Calculated properties

thermal ALD of Ru on Ru(0001) from Ru(C6H6)(tmm), then O2, then H2, doses: 10 Pa for 2 s then 100 Pa for 10 s then 100 Pa for 10 s, with 5 s purges, tmm: trimethylenemethane by a mean-field microkinetic model on optB88-vdW//rev-vdW-DF2 (worse than guessing on published processes) (remark: this model missed its lab check; the model has no sink for the precursor's carbon, so any that stays limits growth; self-limited growth) → net per-cycle Ru growth at 200 °C 3.9 atoms/nm², net per-cycle Ru growth at 300 °C 3.4 atoms/nm², net per-cycle Ru growth at 400 °C 2.3 atoms/nm²